First-principles data

crystal & symmetry & method & remark & magnetic moment [μB/atom] \\
\hline
Th4SnO6 & I4/mmm & DFT (r2SCAN) & - & 0.00 \\
bismuth rhenium oxide Bi2Re3O12 & Aea2 & DFT (r2SCAN) & - & 0.00 \\
YHf8Ga3 intermetallic & P4/mmm & DFT (r2SCAN) & - & 0.00 \\
Ni3Be2Zn2 intermetallic & I4/mmm & DFT (r2SCAN) & - & 0.00 \\
titanium carbide Ti7C3 & R-3m & DFT (r2SCAN) & - & 0.00 \\
Li3Zn2Be8B3O16 & Pc & DFT (r2SCAN) & - & 0.00 \\
calcium rhodium oxide CaRh2O4 & Pnma & DFT (r2SCAN) & - & 0.00 \\
LaPt3 intermetallic & Pm-3m & DFT (r2SCAN) & - & 0.00 \\
yttrium nickel aluminum silicide Y3NiAl3Si2 & P-62m & DFT (r2SCAN) & - & 0.00 \\
scandium hafnium beryllium germanide Sc3Hf3BeGe2 & P-62m & DFT-PBEsol & - & 0.00 \\
Y2O2(O2) & P2_1/c & DFT (r2SCAN) & - & 0.00 \\
Hf9HgSn2 intermetallic & P4_2/mmc & DFT (r2SCAN) & - & 0.00 \\
Cd5OS4 & P-4m2 & r2SCAN+rVV10 & - & 0.00 \\
zirconium phosphide Zr3P & Pnma & DFT (r2SCAN) & - & 0.00 \\
sodium protactinium nitride NaPaN2 & I4_1/amd & DFT (r2SCAN) & - & 0.00 \\
Ta2Nb10SnC4P7 & P-6m2 & DFT (r2SCAN) & - & 0.00 \\
BeZnGe2As4 & I-4 & DFT (r2SCAN) & - & 0.00 \\
BaSr2Cu2Sc2O5S2 & I4/mmm & DFT (r2SCAN) & - & 0.00 \\
Ta6C2N & P-31m & DFT (r2SCAN) & - & 0.00 \\
cobalt nitride Co8N & Fm-3m & DFT (r2SCAN) & - & 1.49 \\
Cd3InNS3 & Cm & r2SCAN+rVV10 & - & 0.00 \\
ZrCuSn intermetallic & P6_3mc & r2SCAN+rVV10 & - & 0.00 \\
titanium beryllium oxide Ti4Be2O & Fd-3m & DFT (r2SCAN) & - & 0.00 \\
NiBe & Pm-3m & DFT (r2SCAN) & - & 0.00 \\
scandium niobium gallium carbide ScNbGaC & P-6m2 & DFT (r2SCAN) & - & 0.00 \\
Mn2Fe3Si & P63/mmc & DFT (r2SCAN) & the magnetic order is undecided & 0.00 \\
Mg(BF4)2 & P4/nnc & DFT (r2SCAN) & - & 0.00 \\
V2WCo & P4/mmm & DFT (r2SCAN) & - & 0.33 \\
lanthanum tantalum nitride La3Ta2N6 & I4/mmm & DFT (r2SCAN) & - & 0.00 \\
tungsten nickel phosphide WNiP & P-62m & DFT (r2SCAN) & - & 0.00 \\
indium zirconium tin telluride In3Zr4SnTe4 & P-42m & DFT (r2SCAN) & - & 0.00 \\
iron cobalt boride Fe2CoB2 & P4/mbm & DFT (r2SCAN) & - & 1.25 \\